Calculated properties

Q: What does r²SCAN give for P_N (site 4 of 4) in ordered Ta0.875Nb0.125N in C2, no. 5 (1 in every 24 substituted)?
A: The ΔE_sub is 3.11 eV.

Task: estimate the PET-MAD-S 1.6 (machine-learned potential) result for Li_Mg in Mg2Rh in I4/mcm, no. 140 (1 in every 16 substituted).
Answer: ΔE_sub 0.65 eV

Task: estimate the HSE06 result for P substituting for N (next to 3 Hf and 3 Nb) in HfNbN2 in P-6m2 (1 in 24).
Answer: ΔE_sub 3.47 eV

Q: What does PBEsol give for In substituting for Pb in PbBiO2F in P21/m (1 in 6)?
A: The ΔE_sub is 0.63 eV.

Q: What does r²SCAN give for As_S in CuAu-ordered copper indium disulfide (1 in every 16 substituted)?
A: The ΔE_sub is 1.45 eV.

Task: estimate the PBEsol result for Ni_Ir (next to 4 Ir and 8 Nb) in Nb3Ir4Zn in P4/mmm, no. 123 (1 in every 16 substituted).
Answer: ΔE_sub 0.77 eV

Task: estimate the HSE06 result for I_Te in La2AsTe in R3m, no. 160 (1 in every 13 substituted) (remark: doubtful: it includes the strain energy of another functional's geometry).
Answer: ΔE_sub 0.58 eV

Q: What does vdW-DF give for Al_Pd (site 3 of 3) in tetragonal palladium monosulfide (1 in every 16 substituted) (remark: doubtful: it includes the strain energy of another functional's geometry)?
A: The ΔE_sub is -1.37 eV.

Q: What does PBEsol give for Au_Zn (4-fold site) in Zn2VO4 in Imma, no. 74 (1 in every 8 substituted) (remark: doubtful: the cell isn't fully relaxed)?
A: The ΔE_sub is 3.20 eV.

Q: What does HSE06 give for Sb_P (site 2 of 2) in calcium monophosphide in P-62m, no. 189 (1 in every 36 substituted)?
A: The ΔE_sub is 0.76 eV.

Task: estimate the LDA result for Sb_Ti in B11 TiAg (1 in every 16 substituted) (remark: doubtful: it includes the strain energy of another functional's geometry).
Answer: ΔE_sub -0.33 eV

Task: estimate the PET-OMat-S (machine-learned potential) result for P substituting for Se in La2AsSe in P4/mmm (1 in 8).
Answer: ΔE_sub 0.62 eV